Calculated properties

BeCdZn3Se5 [#44] | HSE06 hybrid DFT | calculated smallest direct gap 2.370 eV
Cu2ZnSiSe2Te2 [#42], under uniaxial strain of +1% in the [001] direction | LDA+U | calculated smallest direct gap 0.231 eV